Calculated properties

When interstitial H near the interface of nitrided SiO2 on the polar faces of 4H-SiC (4.9 Å into the 4H-SiC from interface 1, the Si face, (0001), of 4H-SiC against nitrided SiO2, bonded to 1 C + 1 Si at charge +1, bonded to 4 Si at charge -1) is calculated with TASK (remark: one site in one model; a metastable level in HSE06; its depth differs with its charge; the same calculation in HSE06 missed its lab check), the ε(0/-1) − E<sub>VBM</sub>, 4H-SiC is 0.72 eV.